Calculated properties

| formula | space group | method | remark | heat of formation [eV/atom] |
|---|---|---|---|---|
| MgSnN2 | R3m | PET-OMAD-S (machine-learned potential) | - | -0.34 |
| rock salt tin monophosphide | - | PBEsol | - | -0.08 |
| ordered W0.5Mo0.5S0.5Se1.5 | P3m1, No. 156 | PET-OMAD-S (machine-learned potential) | doubtful: it includes the strain energy of another functional's geometry | -0.71 |
| ordered In0.1Ga0.1Al0.8As | Cm, No. 8 | r2SCAN+rVV10 | doubtful: it includes the strain energy of another functional's geometry | -0.55 |
| SrRh3Co3As4 | P-6m2, No. 187 | PBE | - | -0.43 |
| BaCrSTe | Pmm2 | PBE | doubtful: it includes the strain energy of another functional's geometry | -1.00 |
| ordered In0.25Ga0.75Se | P3m1, No. 156 | PET-MAD-S 1.6+D3(BJ) (machine-learned potential) | - | -0.67 |
| Hf2ZrTaO8 | Amm2 | MACE-MPA-0 (machine-learned potential) | - | -3.39 |